DFT results

(101)-oriented alpha-cristobalite SiO₂ with 4.9 Q3 Si-OH surface sites per nm², band of the C-H stretch of CH bonded to two C and Ru (the higher in wavenumber of 2 such; one mode per cell) at the reacting site after the step Ru(chd)(CO)3 → Ru(chd)(CO)2* + CO (chd = 1,3-cyclohexadiene), slab model with a cell area of 1.6 nm² / rev-vdW-DF2 (remark: not checked against measurements; the product may have lower forms) / infrared band strength per cell for out-of-plane polarisation 2.7 km/mol
aminated monoclinic HfO2(001), with 3.8 bridging NH2 and 3.8 bridging OH per nm², band of the O-H stretch of hydrogen-bonded OH bonded to two Hf and Mo (one mode per cell) at the reacting site after the step N-H* + MoO2Cl2 → N-MoO2Cl* + HCl, 1.1 nm² cell / PBEsol (remark: not checked against measurements; the product may have lower forms) / infrared band strength per cell for out-of-plane polarisation 3.3 km/mol
H-terminated Si(110) (apart from the reaction site), band of the Si-H stretch of SiH bonded to three Si (mixed with the As-H stretch of AsH2 bonded to Ge; 2 modes per cell) at the reacting site after the step AsH3(g) → AsH2* + H* (at two bonded surface atoms (bare Ge and bare Ge)), slab model with a cell area of 1.3 nm² / r2SCAN+rVV10 (remark: not checked against measurements; the product may have lower forms) / infrared band strength per cell for out-of-plane polarisation 12 km/mol
amorphous InGaZnO4 with 6.9 OH per nm², band of the O-H stretch of hydrogen-bonded OH bonded to Ga and In (one mode per cell) at the reacting site after the step O-AlCl2* + H2O → O-AlCl(OH)* + HCl (earlier: AlCl3 monomer binds at O-H and loses Cl as HCl), 1.2 nm² cell / PBEsol (remark: not checked against measurements; one small patch, and a learned potential made the glass; the product may have lower forms) / infrared band strength per cell for out-of-plane polarisation 16 km/mol